Crystal	Symmetry	System	Method	Remark	Result
thermal atomic layer deposition of Ni2Si by sequential exposure to Ni(CO)4, SiHCl3 and H2 on the Ni-terminated (100) surface of δ-Ni2Si (lattice parameters b < a < c)	-	doses: 10 Pa for 2 s then 100 Pa for 10 s then 100 Pa for 10 s, with 5 s purges	a mean-field microkinetic model on RPBE//rev-vdW-DF2 (worse than guessing on published processes)	this model missed its lab check; growth from the precursor alone may be false; the model has no sink for the precursor's carbon, so any that stays limits growth; unlimited, CVD-like growth from an endless supply of gas, off the film's composition, with solid C favoured	net Ni loading per cycle at T = 300 °C 28000 atoms/nm²
MoBr4* → MoBr3* + Br* on I-precovered, Si-terminated Mo3Si(110) (5.9 I/nm²)	-	supercell area of 1.35 nm²	harmonic transition-state theory on rev-vdW-DF2	this method missed its lab check on clean surfaces' barriers; any barrier to entering the layer is left out; may be too fast, as any rise to the separated fragments isn't counted	log10 of the reactive sticking coefficient at 300 °C, neglecting site blocking by the layer -7.6
zirconium substituting for zinc at the 180-degree domain wall on (21-30) in wurtzite ZnO	-	IDB* wall with one kink per 2.5 unit cells, moving by kink propagation, q = +2, wall area per defect 89 Å²	r2SCAN+rVV10	not checked against measurements; uncorrected for its images' field, which can attract the wall	domain-wall binding energy of the defect (positive = bound) 0.265 eV; absolute energy difference between the two domains 0.002 eV
[Ti(C2H3O3)(OH)(H2O)4]²⁺ complex in water	-	octahedral, singlet, ligand bound by 1 alcohol O, protonated at carboxyl O; ligand, in any protonation state: glycolate	B3LYP-D4/C-PCM with no outer waters	-	bond distance d(O–H) for the H with the most positive atomic charge 0.973 Å; zero-point vibrational energy 448.8 kJ mol⁻¹; number of atoms coordinated to Ti 6
Al3Pd2	P-3m1	free-standing 0.49 nm diameter [2-1-10] nanowire, 5 atoms per unit cell, composition Al3Pd2	r2SCAN meta-GGA	not checked against measurements; partly reconstructed from the ideal cut	E − E_bulk per atom at 0 K 1.413 eV atom⁻¹; energy relative to bulk, normalised to the nominal surface area (T = 0 K) 1.74 J/m^2
magnesia	Fm-3m	Ag_Mg defect, charge 0, spin 1/2, about D4h symmetry, nucleus: O with 5 Mg at 1.99 to 2.12 Å and 1 Ag at 2.26 Å, 2.26 Å from the atom with the most spin, mean of 4 alike	PBEsol on HSE06 geometries	-	Fermi contact hyperfine coupling a_iso of ¹⁷O -10.2 MHz; anisotropic ¹⁷O hyperfine coupling constant b (A∥ = a + 2b) -8.14 MHz; ¹⁷O quadrupole coupling constant -1.15 MHz; ∫(ρ↑ − ρ↓) dV over the atom's Voronoi cell 0.047 electrons
zircon-type hafnium orthosilicate	-	Sn_Hf defect, charge +1, spin 1/2, about C1 symmetry, nucleus: Si with 4 O at 1.61 to 1.66 Å, 2.94 Å from the atom with the most spin	HSE06 hybrid DFT	the isotropic part lacks core polarization	smallest-magnitude principal value of the ²⁹Si hyperfine tensor 11.3 MHz; ²⁹Si principal hyperfine coupling constant (intermediate in magnitude) 12.8 MHz; ²⁹Si A-tensor eigenvalue of greatest magnitude 13.1 MHz
ReCl5 + CH3OH → Re(CH3O)Cl4 + HCl (gas-phase protonolysis)	-	-	transition-state theory with Eckart tunneling on PW6B95-D3(BJ)//ωB97X-D3(BJ)	the same calculation in ωB97M-V missed its lab check on rates; strong spin-orbit coupling is left out	decadic logarithm of the reaction rate constant in cm³ per molecule per second at 100 °C in the high-pressure limit -15.0; decadic logarithm of the reaction rate constant in cm³ per molecule per second at 200 °C in the high-pressure limit -14.8; decadic logarithm of the reaction rate constant in cm³ per molecule per second at 300 °C in the high-pressure limit -14.7; decadic logarithm of the reaction rate constant in cm³ per molecule per second at 400 °C in the high-pressure limit -14.5
amorphous In-Ga-Zn oxide (In:Ga:Zn = 10:1:1)	-	In atom (bonded to 6 O; 2.67 Å from the defect) at interstitial H (charge +1; as a hydroxyl; nearest metals In at 2.6 Å, Ga at 2.7 Å, In at 2.7 Å, In at 3.3 Å and In at 3.4 Å)	r2SCAN meta-GGA	such values missed their lab check, which had only other elements; a learned potential made the glass; includes a lasting rearrangement of the glass	indium-115 quadrupolar coupling C_Q -87 MHz; electric field gradient asymmetry parameter 0.84
alpha-cristobalite SiO2 (101) surface carrying 4.9 × 10¹⁴ single silanols/cm²	-	band of the antisymmetric Si-O stretch of O bonded to La and two Si (mixed with the Si-O stretch of O bonded to La and Si; one mode per cell) at the reacting site before the step La-O-H* + Hf(NMe2)4 → La-O-Hf(NMe2)3* + HNMe2 (earlier: LaCp3 binds at O-H and loses Cp as CpH, then H2O replaces the grafted group's Cp with OH, releasing CpH (twice)), 1.6 nm² surface cell	rev-vdW-DF2	other bonds also changed, which the equation doesn't show	⟨d⟩ of the stretching bonds 1.659 Å
bare Ir(111)	-	ordered monolayer of the thiol C11H24OS (R-SH → RS* + ½ H2, R = 11-hydroxyundecyl), 4.49 molecules per nm², 2 per cell	BEEF-vdW on rev-vdW-DF2 geometries	not checked against measurements; a thicker slab probably binds a little more strongly	grafting energy per molecule from the vapour onto the ungrafted surface (favourable when negative) -2.10 eV
amorphous In-Ga oxide (In:Ga = 1:2)	-	O atom (bonded to 3 Ga; 3.62 Å from the defect) at an O vacancy holding one H (charge -1; as H on metal; the missing O was bonded to 1 In and 2 Ga; nearest metals Ga at 1.8 Å, In at 2.1 Å, Ga at 2.4 Å, In at 3.0 Å and Ga at 3.6 Å)	r2SCAN meta-GGA	not checked against measurements; a learned potential made the glass; it may ionize in a larger cell; metals trap two of the electrons, and in HSE06 such forms are almost never as stable as charge +1; without the cell's charged background, about 0.2 eV higher per unit of positive charge; with the core hole its sign may differ	initial-state O 1s core-level shift (CLS) from the mean O binding energy in the defect-free film 0.30 eV; defect-induced initial-state shift in the O 1s binding energy of the same atom -0.25 eV
amorphous oxide with a metal composition of In:Ga:Zn = 2:1:3	-	Ga atom (with a share of the trapped electrons; neighbours O at 1.83, 1.94 and 1.98 Å; nearest metal In at 2.72 Å; 3.02 Å from the defect) at an O vacancy (charge 0; the missing O was bonded to 2 In, 1 Ga and 1 Zn; nearest metals In at 2.3 Å, In at 2.4 Å, Zn at 2.5 Å, Ga at 3.0 Å and Zn at 3.2 Å)	r2SCAN meta-GGA	not checked against measurements; a learned potential made the glass; with the core hole its sign may differ	initial-state Ga 1s core-level shift (CLS) from the mean Ga binding energy in the defect-free film 0.23 eV; defect-induced initial-state shift in the Ga 1s binding energy of the same atom 0.18 eV
amorphous oxide with a metal composition of In:Ga:Zn = 2:1:2	-	Zn atom (bonded to 4 O; 3.97 Å from the defect) at an O vacancy (charge +2; the missing O was bonded to 1 In, 1 Ga and 1 Zn; nearest metals Zn at 2.7 Å, Zn at 2.7 Å, Ga at 2.8 Å, In at 3.1 Å and Ga at 3.6 Å)	r2SCAN meta-GGA	not checked against measurements; a learned potential made the glass; includes a lasting rearrangement of the glass; without the cell's charged background, about 0.2 eV higher per unit of positive charge; with the core hole its sign may differ	initial-state Zn 1s core-level shift (CLS) from the mean Zn binding energy in the defect-free film 0.15 eV; defect-induced initial-state shift in the Zn 1s binding energy of the same atom 0.26 eV
amorphous InGaO_x (In/Ga = 1/5)	-	Ga atom (bonded to 5 O; 3.26 Å from the defect) at interstitial H (charge -1; as H on metal; nearest metals Ga at 1.6 Å, In at 2.1 Å, Ga at 3.0 Å, Ga at 3.0 Å and Ga at 3.3 Å)	r2SCAN meta-GGA	not checked against measurements; a learned potential made the glass; usually not the lowest form at this charge; without the cell's charged background, about 0.2 eV higher per unit of positive charge; with the core hole its sign may differ	initial-state Ga 1s core-level shift (CLS) from the mean Ga binding energy in the defect-free film -0.27 eV; defect-induced initial-state shift in the Ga 1s binding energy of the same atom -0.18 eV
divanadium nitride	P-31m	Zr diffusion by exchange with a vacancy, substitutional on the V site, paired with a V vacancy, chemical potentials limited by the elemental phases or spontaneous vacancy formation, competing compounds neglected	RPBE on r2SCAN geometries	the same calculation in r2SCAN missed its lab check; diffusion in real samples may be far faster	E_a for diffusion, equilibrium c_v, V-rich 4.74 eV; E_a for diffusion, equilibrium c_v, N-rich 3.47 eV
(0001)-oriented wurtzite AlN between short-circuited oxygen-terminated IrO2(101) electrodes	-	8 cation planes thick, rutile IrO2 strained to fit the film, single domain, polarized from bottom to top, with one N vacancy in the outermost layer at the bottom interface, one per 50 Å², neutral cell	PBEsol with a finer k-mesh on r2SCAN+rVV10 geometries	not checked against measurements; an electrode reconstructed	vacancy formation energy E_f (N2 reference at 0 K, no correction) 0.28 eV
P21/c monoclinic phase of Hf0.75Zr0.25O2 with Ga dopants at 12.5% of cation sites and charge-neutralizing O vacancies at 3.12% of sites	-	fully relaxed Hf21Zr7Ga4O62 supercell, one special quasi-random structure	r2SCAN meta-GGA	-	direction-averaged clamped-strain static permittivity 18.3; lowest principal low-frequency permittivity at constant strain, electronic plus ionic 15.3; ε_2^S (static, ε_1^S ≤ ε_2^S ≤ ε_3^S, principal values) 18.7; largest principal static dielectric constant at fixed strain 20.8
B1 zirconium mononitride	-	vacancy-assisted diffusion of substitutional Cu on Zr sites, path: the lowest for long-range travel	r2SCAN meta-GGA	not checked against measurements	minimum eigenvalue of ΔP_ij = P_ij(saddle) − ⟨P_ij(ground state)⟩, averaged over orientations, P being the elastic dipole tensor (positive for expansion) -4.8 eV; intermediate principal value of the saddle-point elastic dipole tensor relative to the orientation-averaged ground state (positive = expansive) 2.2 eV; ΔP_max, largest principal elastic dipole of the transition state after subtracting the orientation-averaged ground-state dipole (positive for dilatation of the crystal) 13.8 eV
an O vacancy with added 2 F near the interface of HfO2/SiO2 on Si(001)	-	0.1 Å into the amorphous SiO2 from interface 1, the upper (001) face of Si against SiO2	HISS	one site in one model; shallow levels aren't counted	single stable charge state over the full range of E_F in the Si gap 0.00 e
gas-phase conversion of SiH2I2 to SiH2ISiCl3 via silylation by SiHCl3 with release of HI	-	-	r2SCAN-D4//ωB97X-D3(BJ)	not checked against measurements	enthalpy barrier at 298 K with respect to the free reactants on the singlet potential energy surface 207.3 kJ mol⁻¹
polar orthorhombic hafnia	Pca21	C_O–Y_Hf complex, lowest-energy configuration for each charge state	HSE06 hybrid DFT	not checked against measurements	P_min (q = +1, E_F at VBM), lowest principal value of the elastic dipole tensor P_ij (P > 0 for expansion) 8.1 eV; P_2 (principal elastic dipole components ordered P_1 ≤ P_2 ≤ P_3, positive = expansive), q = +1, E_F = E_VBM 15.2 eV; maximum eigenvalue of the elastic dipole tensor P_ij for q = +1 and E_F = E_VBM (positive = expansive) 23.2 eV
hydrogenated amorphous silicon, with 10% H (modelled as H12Si108)	-	reaction Si-H + HCl → Si-Cl + H2 of one molecule with one Si-H bond, at one 1.49 Å bond picked for a low transition state, with the attacked Si bonded to H at 1.49, Si at 2.40, Si at 2.44 and Si at 2.47 Å, and the leaving H to 1 Si, at the transition state	r2SCAN+rVV10	a learned potential made the glass; other bonds change too; the highest of 2 saddles; a higher saddle may lie on the way	Bader charge on Si at the site of attack 0.19 e; q_Bader(leaving H) -0.27 e; q_Bader(Cl of the molecule) -0.66 e; Bader charge of the transferred hydrogen 0.19 e
a free-standing (001) film of 6 cation layers cut from θ (C2/m) Al2O3	-	indexed on a 11.8 × 2.9 × 5.6 Å cell, in-plane lattice relaxed, with areas as cut, bare	HSE06 on r2SCAN+rVV10 geometries	not checked against measurements; the k-mesh can miss a band edge	energy from the valence band maximum to the vacuum level (average of both surfaces) 9.47 eV; electron affinity E_vac − E_C (avg. of both sides) 4.49 eV
Si–F bond cleavage in Si(OH)3-F by H3PO4 in aqueous solution	-	associative attack at 1 molar etchant, with 3 more water molecules included explicitly	ωB97M-V/C-PCM//B3LYP-D4	this method missed its lab check	ΔG(separated reactants → intermediate adduct) at 25 °C 10.3 kJ mol⁻¹
a-Hf0.5Zr0.5O2/a-SiO2 stack	-	Si atom (bonded to 3 O at 1.60 to 1.65 Å and 1 Si at 2.58 Å; 1.4 Å from the defect's centre; 3.4 Å into the amorphous SiO2 from the interface) at an O vacancy (charge 0; 3.1 Å into the amorphous SiO2 from the interface) in a stack	r2SCAN ΔSCF on HSE06 geometries	atoms' shifts narrowly missed their lab check; one small model of the interface; the frozen core made Si's shifts 12% too large in test molecules	Si 2p core-electron binding energy shift (ΔCEBE), zeroed at the interior average of the amorphous SiO2 film without the defect -0.45 eV
bare θ-TaN(0001), ending in Ta	-	etch step CF4(g) → CF3 (on 3 Ta) + F (on 3 Ta) (CF4 breaking its C-F bond), 0.89 nm² cell	r2SCAN+rVV10	not checked against measurements; its electronic state is in doubt; the surface is metastable, as it has a lower form	adsorption energy E_ads prior to reaction, with negative values for exothermic adsorption -0.20 eV; reaction energy from the separated reactants to the product -3.35 eV
TiN(100) with 2 O substituted for each N at 11.2 per nm², from the bare surface	-	recoil ejection of TiO from the surface, outward-normal kick to the whole TiO group incl. shared ligands, 4 Ti-O and 2 O-Ti bonds to the surface, Ti 0.44 Å below the highest atom, 0.71 nm² cell, 0 K	r2SCAN meta-GGA	-	average QTAIM charge of the Ti atoms directly bonded to it before the impulse 2.12 e
shorted capacitor of tetragonal (P4mm) PbTiO3 (001) on SrO-ended SrRuO3(001) and under Ag(001)	-	17 cation planes, TiO2-terminated, cubic perovskite SrRuO3 and fcc Ag electrodes strained to the film, abrupt single-domain model, P down, away from the top interface	r2SCAN+rVV10	not checked against measurements; the top electrode is strained by up to 5.0%; sensitive to the k-mesh; carriers spilled into the film in r2SCAN+rVV10, so barriers and fields reflect a pinned band edge, not the interface	dielectric displacement at the film centre 65.8 μC/cm2
amorphous oxide with a metal composition of In:Ga:Zn = 4:2:3	-	In atom (neighbours O at 2.11, 2.13, 2.14 and 2.22 Å; nearest metal Ga at 3.14 Å; 1.69 Å from the defect) with the most spin in its sphere at an O vacancy with one H 3.5 Å away (charge 0; as H on metal; the missing O was bonded to 1 In, 1 Ga and 2 Zn; the metals nearest to the vacant site are In at 1.7 Å, In at 2.2 Å, In at 2.3 Å, Zn at 2.9 Å and Ga at 3.4 Å)	r2SCAN meta-GGA	not checked against measurements; a learned potential made the glass; this method's Ga and In couplings were 30 to 70% too small in two measured radicals; the isotropic part lacks core polarization; this form is never the stable one in HSE06	A_iso(¹¹⁵In) 2253 MHz; A_min(¹¹⁵In) (hyperfine principal value of smallest magnitude) 2171 MHz; intermediate-magnitude principal value of the ¹¹⁵In hyperfine tensor 2174 MHz; largest-magnitude eigenvalue of the In-115 hyperfine matrix 2415 MHz
beta-Si3N4	P63/m	Ag on Si's site, charge -1, spin 1, about Cs symmetry, nucleus: N with 2 Si at 1.64 to 1.66 Å and 1 Ag at 2.02 Å, 2.02 Å from the atom with the most spin, mean of 2 alike	HSE06 hybrid DFT	-	net p-electron spin within the atom's projector augmented-wave sphere 0.117 electrons
quicklime	Fm-3m	tensile axis ∥ [110], all other σ_ij = 0	GGA-PBEsol	the same calculation in r2SCAN missed its lab check; in r2SCAN an instability sets in before the peak	ideal tensile strength (ITS, first local maximum in true stress) 24.5 GPa